the (100) ordered Cd₀.₅Zn₀.₅S surface in P4̄m2, No. 115 (9.8 Å thick film) was studied in GGA-PBEsol, where its γ_surf equals 0.47 J m-2.
the (001) Au1 Cs1 Te1 surface in Pmma, No. 51 (14.5 Å thick film) was studied in PBEsol+D3(BJ) (remark: doubtful: it includes the strain energy of another functional's geometry), where its γ_surf equals 0.28 J m-2.
Within vdW-DF-C09, the (010) Cl3 Li2 Tl1 surface in Immm, No. 71 (12.8 Å thick film) is found to have a γ_surf of 0.31 J m-2.
Within r²SCAN-L, the (110) Heusler ScPd₂Sn surface (11.5 Å thick film) (remark: doubtful: it includes the strain energy of another functional's geometry) is found to have a γ_surf of 1.10 J m-2.
Within r²SCAN+rVV10, the (001) Cu3 Ni1 surface in Pmmn, No. 59 (4.3 Å thick film) is found to have a γ_surf of 2.02 J m-2.
Within HSE06 hybrid DFT, the (010) Bi2 O2 S3 Sr2 surface in C2/m, No. 12 (7.9 Å thick film) is found to have a γ_surf of 0.50 J m-2.
Within HSE06 hybrid DFT, the (100) Ni1 Zn13 surface in C2/m, No. 12 (10.4 Å thick film) (remark: doubtful: it includes the strain energy of another functional's geometry) is found to have a γ_surf of 0.87 J m-2.
the (110) ordered Hf₀.₅Zr₀.₅Ga surface in I4₁md, No. 109 (5.4 Å thick film) was studied in r2SCAN meta-GGA, where its γ_surf equals 1.67 J m-2.
the (010) C4 Mo2 Nb1 Ti1 surface in C2/m, No. 12 (7.7 Å thick film) was studied in r2SCAN meta-GGA, where its γ_surf equals 3.11 J m-2.
Within GGA-PBEsol, the (101̄0) Hf5 In1 surface in P6̄2m, No. 189 (14.1 Å thick film) is found to have a γ_surf of 2.25 J m-2.
Within r2SCAN meta-GGA, the (001) Ni1 Sb2 surface in Pa3̄, No. 205 (12.4 Å thick film) is found to have a γ_surf of 0.64 J m-2.
Within HSEsol, the (112̄0) C1 Hf2 Sn1 surface in R3m, No. 160 (4.9 Å thick film) (remark: doubtful: it includes the strain energy of another functional's geometry) is found to have a γ_surf of 2.34 J m-2.
The (001) surface of CaGeO3 perovskite in Pnma (7.9 Å film) was studied in vdW-DF (remark: doubtful: it includes the strain energy of another functional's geometry), where its γ_surf equals 1.03 J m-2.
Within EAM (force field), the (100) Au2 Pd6 Pt1 surface in C2/m, No. 12 (12.5 Å thick film) is found to have a γ_surf of 1.64 J m-2.
Within MACE-MPA-0 (machine-learned potential), the (100) Ba2 F1 In1 O3 surface in P4/nmm, No. 129 (6.2 Å thick film) is found to have a γ_surf of 0.74 J m-2.
the (101̄0) Ir1 Pd1 Rh1 surface in P3̄m1, No. 164 (4.7 Å thick film) was studied in HSE06 hybrid DFT (remark: doubtful: it includes the strain energy of another functional's geometry), where its γ_surf equals 2.29 J m-2.
The (001) surface of Fe2Al3 in I4/mmm (14.2 Å film) was studied in DFT-LDA (remark: doubtful: it includes the strain energy of another functional's geometry), where its γ_surf equals 1.29 J m-2.
the (101̄1) Bi2 Cl9 Cs3 surface in P321, No. 150 (10.8 Å thick film) was studied in N12-SX (remark: doubtful: it includes the strain energy of another functional's geometry), where its γ_surf equals 0.09 J m-2.
The (100) surface of Hg5Se2Te3 in I-4m2 (9.0 Å film) was studied in PET-MAD-S 1.6 (machine-learned potential), where its γ_surf equals 0.18 J m-2.
the (110) Au1 Cu1 Pt4 surface in P4/mmm, No. 123 (9.8 Å thick film) was studied in GGA-PBEsol, where its γ_surf equals 2.03 J m-2.
Within r2SCAN meta-GGA, the (010) surface of Pt3Cu2In in Cmmm (6.0 Å film) is found to have a γ_surf of 1.49 J m-2.
the (010) Co2 Mn1 surface in Cmcm, No. 63 (12.7 Å thick film) was studied in r2SCAN meta-GGA (remark: doubtful: it includes the strain energy of another functional's geometry), where its γ_surf equals 1.86 J m-2.
Within GGA-PBEsol, the (11-20) surface of CrMoCN in P3m1 (4.2 Å film) is found to have a γ_surf of 3.21 J m-2.
the (101) tetragonal VIr surface (13.1 Å thick film) was studied in DFT-LDA (remark: doubtful: it includes the strain energy of another functional's geometry), where its γ_surf equals 2.94 J m-2.
Within MACE-MPA-0 (machine-learned potential), the (100) surface of ZrPS in P4/nmm (5.3 Å film) is found to have a γ_surf of 1.10 J m-2.
The (110) surface of RbAgC2 in P4/mmm (9.5 Å film) was studied in r2SCAN meta-GGA, where its γ_surf equals 0.16 J m-2.
Within HSE06 hybrid DFT, the (101̄0) Cr1 Nb1 Si1 surface in P6̄2m, No. 189 (11.4 Å thick film) (remark: doubtful: it includes the strain energy of another functional's geometry) is found to have a γ_surf of 2.05 J m-2.
the (100) Au1 P1 Sr1 surface in I4₁md, No. 109 (4.3 Å thick film) was studied in MACE-MPA-0 (machine-learned potential), where its γ_surf equals 0.73 J m-2.
Within GGA-PBEsol, the (100) La2 S2 Sc1 Te2 surface in I4/mmm, No. 139 (7.2 Å thick film) is found to have a γ_surf of 0.60 J m-2.
the (100) Co2 Cu1 Ru1 surface in I4̄m2, No. 119 (3.5 Å thick film) was studied in GGA-PBEsol, where its γ_surf equals 2.49 J m-2.
Within r2SCAN meta-GGA, the (100) Eu1 Ge1 Li2 S4 surface in I4̄2m, No. 121 (6.5 Å thick film) is found to have a γ_surf of 0.47 J m-2.
the (001) Cu1 Rb1 Te3 surface in C2/c, No. 15 (7.7 Å thick film) was studied in r2SCAN meta-GGA, where its γ_surf equals 0.17 J m-2.